Computed values

Task: estimate the RPBE result for the fcc Rh(111) / Si-terminated fluorite CoSi2(111) junction (stacking from bottom to top, 13:7 coincidence cell, strain ≤ 1.3%, close-packed rows rotated by 5° from one crystal to the next) (remark: the same calculation in r2SCAN missed its lab check; an idealized interface).
Answer: W_ad of the Rh/CoSi2 interface with Rh below 3.35 J m⁻²

Task: estimate the r2SCAN meta-GGA result for a Ti–H defect pair (Ti_Si–H_i) in 4H-SiC (P63mc, No. 186) (4H host, defect with charge +1 and Cs point-group symmetry).
Answer: hydrogen–carbon bond distance in the defect center 1.082 Å and total spin moment m_spin 0 μB

Q: What does r2SCAN-D4//ωB97X-D3(BJ) give for the removal of one iodine atom from an isolated CF2I2 molecule to leave CF2I (remark: not checked against measurements)?
A: The D_0 is 1.87 eV.

Q: What does HSE06 on r2SCAN+rVV10 geometries give for V-doped 2H-MoSe2 (P63/mmc, 12.5% of Mo sites substituted, 2.0×10²¹ cm⁻³) (bulk layered compound, periodic impurities in the neutral charge state, lattice vectors from r2SCAN+rVV10 before doping, SOC off) (remark: not checked against measurements; its carriers are neither clearly free nor bound)?
A: The energy shift of the lowest minority-spin split CBM level relative to the undoped host is 0.082 eV, the minority-spin spectral weight of the lowest CBM sublevel is 64 %, the minority-spin CB edge shift (doped − undoped), second-lowest split level is 0.143 eV, the spectral weight of the second-lowest-energy component of the split conduction band minimum in the minority-spin channel is 8 %, the shift on doping of the third-lowest level into which the conduction band edge splits (minority spin) is 0.282 eV and the spectral weight of the third-lowest level into which the conduction band edge splits (minority spin) is 18 %.

Task: estimate the r2SCAN+rVV10 result for the monatomic S adsorbate on a slab of Ru(0001) with H filling every fcc hollow (surface concentration 0.99E14 cm-2).
Answer: Bader charge on the adsorbate (net, positive for electron loss) -0.37 e, change in work function on adsorption (ΔΦ) -0.03 eV and absolute value of the Hirshfeld magnetic moment on the adsorbate 0.00 μB

Task: estimate the DD-PBE0 on HSE06 geometries result for the O–vacancy pair (O_C–V_C) in cubic C (Fd-3m, No. 227) (-2 charge state, spin-1, near-Cs symmetry).
Answer: total carbon spin population 1.98 electrons and total oxygen spin population 0.02 electrons

Q: What does r2SCAN+rVV10//rev-vdW-DF2 give for the (111) surface of TiSi2 (Fddd) (outer planes as cut: Si/Ti/Ti/Si at depths of 0.0/0.3/1.3/1.6 Å, axes: 4.8 × 8.3 × 8.5 Å) (remark: not checked against measurements)?
A: The surface energy (at mid-range chemical potentials) is 2.37 J m⁻².

Task: estimate the r2SCAN meta-GGA result for cubic Nb (Im-3m, No. 229) (under (123)[-1-11] shear, all other stress components relaxed) (remark: the structure may change to another form before the highest stress).
Answer: d_min(Nb–Nb) at peak stress (neighbor pairs of the unstrained lattice) 2.72 Å and longest Nb–Nb bond length at peak stress (bonds as defined in the unstrained crystal) 3.61 Å

Q: What does r2SCAN ΔSCF give for a Ga atom (neighbours O at 1.81, 1.82 and 1.90 Å; H at 1.61 Å; nearest metal Zn at 2.77 Å; 1.61 Å from the defect) at an O vacancy holding one H (charge +1; as H on metal; the missing O was bonded to 1 In, 2 Ga and 1 Zn; nearest metals Ga at 1.8 Å, Ga at 2.1 Å, In at 2.2 Å, Zn at 2.4 Å and Zn at 3.6 Å) in amorphous indium gallium zinc oxide with an atomic ratio of In:Ga:Zn = 1:2:1 (remark: not checked against measurements; a learned potential made the glass; without the cell's charged background, about 0.2 eV higher per unit of positive charge)?
A: The Ga 2p core-level binding energy shift relative to the Ga average in the defect-free film is 0.04 eV.

Q: What does HISS give for Sn on Si's site in beta-Si3N4 (P63/m) (net spin 0 μB at charge 0 and 1 μB at charge -1) (remark: one charge is never the lowest (negative U); this method missed its lab check)?
A: The (−1/0) acceptor level above the valence band is 5.93 eV and the (−1/0) acceptor level below the conduction band is 0.69 eV.

Task: estimate the r2SCAN meta-GGA result for the (10-13)[1-210] symmetric tilt grain boundary in AlB2-type TiB2 (remark: not checked against measurements).
Answer: specific grain boundary energy 2.694 J m⁻² and area-normalized excess volume 0.30 Å

Q: What does B2GP-PLYP-D3(BJ)//ωB97X-D3(BJ) give for the reaction Se(CF3)Cl(g) + e⁻ → SeCl⁻(g) + CF3⁺(g) + e⁻ (remark: not checked against measurements)?
A: The thermodynamic threshold energy at 0 K is 9.11 eV.